Calculated properties

Q: What does DFT-r2SCAN give for tetragonal ScRuSbO6 (space group P42nm)?
A: The separation of the two highest valence bands in the VBM spin channel is 0.00 eV.

Task: estimate the DFT-r2SCAN result for Ba3Pt2In (space group P21/c).
Answer: Ba 5p orbital occupancy per atom 6.0, Ba 5p-band center vs. EF (occupied states) -14.16 eV, Pt 5d orbital occupancy per atom 9.4, Pt 5d-band center vs. EF (occupied states) -2.95 eV, In 5s orbital occupancy per atom 1.5 and In 5s-band center vs. EF (occupied states) -5.53 eV

Q: What does DFT-r2SCAN give for monoclinic Tl3Cr2HfS6 (space group C2/m)?
A: The magnetization M is 0.53 Bohr magnetons per atom.

Task: estimate the DFT-r2SCAN result for MgHf3Mn2 (space group P4/mmm).
Answer: imaginary part of the interband dielectric function at 0.5 eV 50, imaginary part of the interband dielectric function at 0.75 eV 46, imaginary part of the interband dielectric function at 1 eV 29, imaginary part of the interband dielectric function at 1.25 eV 28, imaginary part of the interband dielectric function at 1.5 eV 23 and imaginary part of the interband dielectric function at 2 eV 29

Task: estimate the r2SCAN+U result for triclinic Rb2PuHCl6 (space group P-1).
Answer: E_f -1.96 eV/atom

Q: What does r2SCAN+U give for monoclinic CsFeP2O7 (space group P21/c)?
A: The mean Fe spin moment together with the spin it induces in its surroundings is 5 μB.

Q: What does DFT-r2SCAN give for Mo3Se3I (space group R-3)?
A: The mean atomic volume is 23.3 Å³ per atom.

Task: estimate the DFT-r2SCAN result for Cs2Mg(SeO4)2·6H2O (space group P21/c).
Answer: B/G 2.88, longitudinal speed of sound 3.47 km/s, transverse wave speed cT 1.69 km/s, mean sound velocity vm 1.90 km/s, ΘD 245 K and minimum phonon thermal conductivity 0.71 W m⁻¹ K⁻¹

Q: What does DFT-r2SCAN give for LaYAl (space group I4mm)?
A: The Al 3p orbital occupancy per atom is 2.1 and the Al 3p-band center vs. EF (occupied states) is -1.71 eV.

Task: estimate the r2SCAN+U result for Ba2CaCuV2F14 (space group C2/c).
Answer: shear modulus of elasticity 29.3 GPa, tensile modulus 75.1 GPa, Poisson ratio 0.28, ρ_calc 4.52 g cm⁻³, bulk modulus 56.9 GPa and elastic anisotropy (universal index) 0.18

Q: What does r2SCAN+U shifted to the HSE06 gap give for RbNiAsF6 (space group P3)?
A: The n∞ is 1.53, the electronic part of the relative permittivity (εel) is 2.33, the index of refraction at 589 nm is 1.54, the Δn(λ → ∞) is 0.056, the birefringence at 589 nm is 0.061 and the Abbe number is 45.

Task: estimate the DFT-r2SCAN result for orthorhombic Na2Pb2(CO3)3 (space group Amm2).
Answer: mean Bader effective charge QB of Na 0.91 e, mean Bader effective charge QB of Pb 1.50 e, mean Bader effective charge QB of C 2.34 e and mean Bader effective charge QB of O -1.31 e

Q: What does DFT-r2SCAN give for Bi2CuTaO6 (space group P21/c)?
A: The energy separation ΔE to the next valence band is 0.00 eV.

Q: What does r2SCAN+rVV10 give for monoclinic C8H11FN6O7 (space group Cc)?
A: The C 2p orbital occupancy per atom is 2.1, the C 2p-band center vs. VBM (occupied states) is -6.11 eV, the H 1s orbital occupancy per atom is 0.5, the H 1s-band center vs. VBM (occupied states) is -7.13 eV, the O 2p orbital occupancy per atom is 4.7 and the O 2p-band center vs. VBM (occupied states) is -3.38 eV.

Q: What does r2SCAN+U give for Sr3ZnCoO6 (space group P-1)?
A: The electron mass 16° off the [110] direction is 6.8 m0 and the electron mass 3° off the [1−10] direction is 28 m0.

Q: What does r2SCAN shifted to the HSE06 gap give for orthorhombic Zn4Si2O7(OH)2·H2O (space group Imm2)?
A: The photon energy at which the direct absorption coefficient reaches 1 μm⁻¹ is 5.50 eV, the calculated absorption onset energy minus bandgap is 0.27 eV, the photon energy at which the direct absorption coefficient reaches 10 μm⁻¹ is 6.49 eV, the α at 589 nm (direct transitions only) is 0.00 per μm and the ideal solar cell efficiency for a 0.5 μm thick absorber with direct absorption only is 0.0 %.